Computed values

W2IrNi [Pmm2, No. 25], uniaxially strained by +3% along [100], zero transverse strain | r2SCAN | avg. NN distance r_NN 2.687 Å | shortest W–neighbor distance in the first coordination shell 2.675 Å | maximum first-shell bond length around tungsten 2.835 Å
CoSiN2 [P6_3/mmc, No. 194], constrained to the CoCN2 lattice | r2SCAN | avg. NN distance r_NN 1.648 Å | average of the 2 shortest interatomic distances from the Si site 1.576 Å
Lu3TaO7 [C222_1, No. 20], constrained to the La3TaO7 lattice | PBEsol | avg. NN distance r_NN 2.108 Å | Lu-site bond distance averaged over the first neighbor shell 2.517 Å
LiCuHfBr6 [R3], +2.25% shear strain between [1-100] and [0001] | r2SCAN+D3(BJ) | avg. NN distance r_NN 2.477 Å | shortest Hf–neighbor distance in the first coordination shell 2.544 Å | maximum first-shell bond length around hafnium 2.705 Å
HfMnAuRh [F-43m], on the lattice of HfMnRuRh | r2SCAN | avg. NN distance r_NN 2.717 Å | average of the 8 shortest interatomic distances from the Au site 2.717 Å
CaBiS3 [C2/m, No. 12], constrained to the CaBiSe3 lattice | r2SCAN | avg. NN distance r_NN 2.550 Å | S-site bond distance averaged over the first neighbor shell 2.848 Å
Ni3N [P-6m2], on the lattice of Mn3N | PBEsol | avg. NN distance r_NN 2.041 Å | Ni-site bond distance averaged over the first neighbor shell 2.304 Å
AlPt [Pm-3m, No. 221], constrained to the ScPt lattice | PBEsol | avg. NN distance r_NN 2.823 Å | average of the 8 shortest interatomic distances from the Al site 2.823 Å
InB2As3 [Imm2, No. 44], constrained to the GaB2As3 lattice | r2SCAN | avg. NN distance r_NN 2.118 Å | average of the 4 shortest interatomic distances from the In site 2.515 Å
WAu3 [Pmmm], on the lattice of WPt3 | r2SCAN | avg. NN distance r_NN 2.721 Å | average of the 12 shortest interatomic distances from the Au site 2.787 Å
CuGaSTe [I2_12_12_1, No. 24], constrained to the CuAlSTe lattice | r2SCAN | avg. NN distance r_NN 2.392 Å | average of the 4 shortest interatomic distances from the Ga site 2.469 Å
Fe4Al3 [I4/mmm, No. 139], uniaxially strained by +4.5% along [001], zero transverse strain | r2SCAN | avg. NN distance r_NN 2.522 Å | shortest Fe–neighbor distance in the first coordination shell 2.477 Å | maximum first-shell bond length around iron 3.266 Å
TaRu5Si4 [P4/mmm, No. 123], ε_biax = +1.5% in the (110) plane, all other strains zero | r2SCAN | avg. NN distance r_NN 2.524 Å | shortest Ru–neighbor distance in the first coordination shell 2.462 Å | maximum first-shell bond length around ruthenium 2.934 Å
RbAs [Cmcm], on the lattice of CsAs | r2SCAN | avg. NN distance r_NN 3.124 Å | average of the 15 shortest interatomic distances from the Rb site 4.105 Å
MgRhNi2C [P4/mmm, No. 123], constrained to the MgCoNi2C lattice | r2SCAN | avg. NN distance r_NN 2.028 Å | average of the 2 shortest interatomic distances from the Rh site 1.842 Å
Co4NiPd3Si4 [I-42m, No. 121], constrained to the Pt4NiPd3Si4 lattice | PBEsol | avg. NN distance r_NN 2.327 Å | Co-site bond distance averaged over the first neighbor shell 2.254 Å
HfW2AlN4 [P3m1, No. 156], constrained to the NbW2AlN4 lattice | r2SCAN | avg. NN distance r_NN 1.942 Å | average of the 4 shortest interatomic distances from the Hf site 2.048 Å
NbCu3 [I4/mmm, No. 139], constrained to the NbAl3 lattice | r2SCAN | avg. NN distance r_NN 2.709 Å | average of the 12 shortest interatomic distances from the Cu site 2.819 Å
TiV2MoO6 [R3, No. 146], (11-20) in-plane biaxial strain of -2.4% | r2SCAN (remark: doubtful: the cells may be in different spin or electronic states, so their differences needn't come from the stated change) | avg. NN distance r_NN 1.952 Å | shortest Ti–neighbor distance in the first coordination shell 1.881 Å | maximum first-shell bond length around titanium 2.077 Å
Sr4Au4As3P [Imm2, No. 44], ε_biax = -1.5% in the (001) plane, all other strains zero | HSE06 | avg. NN distance r_NN 2.677 Å | shortest As–neighbor distance in the first coordination shell 2.491 Å | maximum first-shell bond length around arsenic 2.506 Å
ZrGeO4 [Cmmm, No. 65], ε_biax = +1.5% in the (001) plane, all other strains zero | HSE06 | avg. NN distance r_NN 1.955 Å | shortest O–neighbor distance in the first coordination shell 1.913 Å | maximum first-shell bond length around oxygen 2.154 Å
1T-PtS2 [P-3m1, No. 164], +2.25% shear deformation between [1-100] and [0001] | HSE06+D3 | avg. NN distance r_NN 2.370 Å | shortest S–neighbor distance in the first coordination shell 2.370 Å | maximum first-shell bond length around sulfur 2.372 Å
Lu3HfPd4 [Cm], +1.6% uniaxial strain along [001], other dimensions held | r2SCAN | avg. NN distance r_NN 2.805 Å | shortest Lu–neighbor distance in the first coordination shell 2.804 Å | maximum first-shell bond length around lutetium 3.009 Å
Sc2TiN2 [R-3m, No. 166], constrained to the Sc2ZrN2 lattice | PBEsol | avg. NN distance r_NN 2.187 Å | average of the 6 shortest interatomic distances from the Ti site 2.215 Å